Computed values

Formula & Space group & Functional & V/N [Å3/atom] \\
\hline
MgHfZrAg & P4mm & PBEsol & 20.3 \\